Computed values

| formula | symmetry | functional | mean Bader basin volume (Ca) [Å³] | mean Bader basin volume (Mn) [Å³] | mean Bader basin volume (O) [Å³] |
|---|---|---|---|---|---|
| orthorhombic Ca₂MnO₄ (dicalcium manganate) | Cmce | r2SCAN+U | 11.5 | 6.4 | 12.8 |